Compound & System & Functional & Remark & Apparent activation energy relative to the separated reactants [eV] & Activation energy E_a referenced to the adsorbed state [eV] \\
\hline
a-SiO2 with an OH site density of 4.1 sites/nm² & reaction O-H* + Hf(NMe2)4 → O-Hf(NMe2)3* + HNMe2 (Hf(NMe2)4 = tetrakis(dimethylamido)hafnium) at a full inhibitor layer of trimethoxy(propyl)silane (bound by Si(nPr)(OMe)3 + H* → SiC5H13O2* + CH4O; 2.8 per nm²), in-plane cell area 1.45 nm² & optB88-vdW//r2SCAN+rVV10 & not checked against measurements; from a constrained structure, not a true saddle; one patch of a glass that a learned potential made; the slab has a lower form & 1.51 & 2.45 \\